First-principles data

Formula & System & Method & Result \\
\hline
earliest transition state on the aqueous H$_{2}$O$_{2}$ oxidation path of the Si-Si bond of the silicon cluster SiH$_{2}$(SiH$_{3}$)-SiH$_{3}$ & 6 further explicit waters, etchant at 1 mol/L, multistep oxidation; at this point: Si-O forms & ωB97M-V/SMD//B3LYP-D4 & Wiberg bond order (WBO) of the silicon–silicon bond to the leaving group 0.97; net atomic charge of the silicon centre from intrinsic atomic orbitals 0.17 e; partial charge on the leaving silicon from intrinsic atomic orbital analysis 0.46 e \\
the intermediate in the aqueous oxidation of the Si-Si bond of Si(OH)3-Si(SiH3)(GeH3)2 (a cluster model of SiGe) by HO2⁻ & 3 further explicit waters, etchant at 1 mol/L, multistep oxidation; at this point: adduct & ωB97M-V/SMD//B3LYP-D4 & Wiberg bond order (WBO) of the silicon–silicon bond to the leaving group 0.77; net atomic charge of the silicon centre from intrinsic atomic orbitals 1.58 e; partial charge on the leaving silicon from intrinsic atomic orbital analysis -0.19 e \\
second transition state for aqueous OH⁻ cleaving the Si-Si bond of the Si model cluster Si(SiH$_{3}$)$_{2}$(OH)-SiH$_{3}$ & no further explicit waters, etchant at 1 mol/L, associative path; at this point: Si-Si breaks & ωB97M-V/SMD//B3LYP-D4 & Wiberg bond order (WBO) of the silicon–silicon bond to the leaving group 0.51; net atomic charge of the silicon centre from intrinsic atomic orbitals 0.96 e; partial charge on the leaving silicon from intrinsic atomic orbital analysis -0.03 e \\
second transition state in the aqueous oxidation of the Si-Si bond of SiH(OH)-Si on an edge of a ten-atom cage cut from silicon and capped with H, as on a (100) face (a cluster model of silicon) by H2O2 with HCl & 3 further explicit waters, etchant at 1 mol/L, its parts already together, multistep oxidation; at this point: Si-O forms, Si-Si breaks, O-O breaks and 2 H transfers & ωB97M-V/SMD//B3LYP-D4 & Wiberg bond order (WBO) of the silicon–silicon bond to the leaving group 0.80; net atomic charge of the silicon centre from intrinsic atomic orbitals 0.87 e; partial charge on the leaving silicon from intrinsic atomic orbital analysis 0.01 e \\
second transition state in the aqueous oxidation of the Si-Si bond of SiH2(NH2)-SiH3 (a cluster model of silicon-rich nitride) by HO2⁻ & 3 further explicit waters, etchant at 1 mol/L, multistep oxidation; at this point: Si-O forms and Si-O breaks & ωB97M-V/SMD//B3LYP-D4 & Wiberg bond order (WBO) of the silicon–silicon bond to the leaving group 0.96; net atomic charge of the silicon centre from intrinsic atomic orbitals 0.75 e; partial charge on the leaving silicon from intrinsic atomic orbital analysis 0.42 e; Wiberg bond order (WBO) of the forming silicon–oxygen bond 0.04 \\
first intermediate of Si-Si bond rupture in the silicon model cluster Si(SiH$_{3}$)F$_{2}$-SiH$_{3}$ by HF$_{2}$⁻ in water & 1 further explicit water, etchant at 1 mol/L, associative path; at this point: adduct & ωB97M-V/SMD//B3LYP-D4 & Wiberg bond order (WBO) of the silicon–silicon bond to the leaving group 0.92; net atomic charge of the silicon centre from intrinsic atomic orbitals 1.22 e; partial charge on the leaving silicon from intrinsic atomic orbital analysis 0.30 e \\
first intermediate in the aqueous cleavage of the Si-Si bond of SiH(OSiH3)(SiH3)-SiH3 (a cluster model of silicon's native oxide) by water (helped by NH3) & 3 further explicit waters, etchant at 1 mol/L, associative path; at this point: adduct & ωB97M-V/SMD//B3LYP-D4 & Wiberg bond order (WBO) of the silicon–silicon bond to the leaving group 0.95; net atomic charge of the silicon centre from intrinsic atomic orbitals 0.70 e; partial charge on the leaving silicon from intrinsic atomic orbital analysis 0.33 e \\
the first intermediate in the aqueous cleavage of the Si-Si bond of Si(SiH3)(OH)2-SiH3 (a cluster model of silicon) by OH⁻ & 6 further explicit waters, etchant at 1 mol/L, associative path; at this point: adduct & ωB97M-V/SMD//B3LYP-D4 & Wiberg bond order (WBO) of the silicon–silicon bond to the leaving group 0.85; net atomic charge of the silicon centre from intrinsic atomic orbitals 1.22 e; partial charge on the leaving silicon from intrinsic atomic orbital analysis 0.24 e \\
first transition state in the aqueous cleavage of the Si-Si bond of SiH3-SiH3 (a cluster model of silicon) by F⁻ & 4 further explicit waters, etchant at 1 mol/L, associative path; at this point: Si-F forms & ωB97M-V/SMD//B3LYP-D4 & Wiberg bond order (WBO) of the silicon–silicon bond to the leaving group 1; net atomic charge of the silicon centre from intrinsic atomic orbitals 0.47 e; partial charge on the leaving silicon from intrinsic atomic orbital analysis 0.36 e; Wiberg bond order (WBO) of the forming silicon–fluorine bond 0.14 \\
first transition state in the aqueous oxidation of the Si-Si bond of SiF3-SiF3 (a cluster model of silicon) by HO2⁻ & 3 further explicit waters, etchant at 1 mol/L, multistep oxidation; at this point: Si-O forms & ωB97M-V/SMD//B3LYP-D4 & Wiberg bond order (WBO) of the silicon–silicon bond to the leaving group 0.83; net atomic charge of the silicon centre from intrinsic atomic orbitals 1.62 e; partial charge on the leaving silicon from intrinsic atomic orbital analysis 1.65 e; Wiberg bond order (WBO) of the forming silicon–oxygen bond 0.04 \\
second transition state in the aqueous cleavage of the Si-Si bond of SiH(OH)-Si on an edge of a ten-atom cage cut from silicon and capped with H, as on a (100) face (a cluster model of silicon) by water (helped by H3PO4) & 3 further explicit waters, etchant at 1 mol/L, associative path; at this point: Si-Si breaks & ωB97M-V/SMD//B3LYP-D4 & Wiberg bond order (WBO) of the silicon–silicon bond to the leaving group 0.12; net atomic charge of the silicon centre from intrinsic atomic orbitals 1.19 e; partial charge on the leaving silicon from intrinsic atomic orbital analysis -0.41 e \\